First-principles data

- amorphous indium gallium zinc oxide with an atomic ratio of In:Ga:Zn = 2:1:1, O atom (neighbours Ga at 1.98 Å (which has 4 O), Zn at 2.02 Å (3 O), In at 2.17 Å (5 O), In at 2.25 Å (6 O); 2.52 Å from the defect) at an O vacancy (charge +1; the missing O was bonded to 2 In and 2 Zn; nearest metals Zn at 1.9 Å, Zn at 2.0 Å, In at 2.4 Å, In at 2.5 Å and Ga at 3.3 Å): HSE06 on r²SCAN geometries (remark: not checked against measurements; a learned potential made the glass; it may ionize in a larger cell; this form is never the stable one in HSE06) isotropic hyperfine interaction constant of the ¹⁷O nucleus -91.0 MHz, smallest-magnitude principal value of the ¹⁷O hyperfine tensor -84.0 MHz, intermediate-magnitude principal value of the ¹⁷O hyperfine tensor -85.0 MHz, principal value of A(¹⁷O) with the largest magnitude -104 MHz
- non-crystalline InGaZnO4, O atom (neighbours Ga at 1.85 Å (which has 4 O), Zn at 1.94 Å (4 O), Zn at 1.98 Å (4 O); 2.39 Å from the defect) at interstitial H (charge 0; as H on metal; nearest metals Zn at 2.0 Å, Ga at 2.3 Å, Ga at 2.5 Å, Zn at 2.6 Å and Zn at 2.7 Å): LAK on r²SCAN geometries (remark: a learned potential made the glass; the structure isn't a minimum in HSE06; this form is never the stable one in HSE06) isotropic hyperfine interaction constant of the ¹⁷O nucleus -23.7 MHz, smallest-magnitude principal value of the ¹⁷O hyperfine tensor -13.6 MHz, intermediate-magnitude principal value of the ¹⁷O hyperfine tensor -14.2 MHz, principal value of A(¹⁷O) with the largest magnitude -43.2 MHz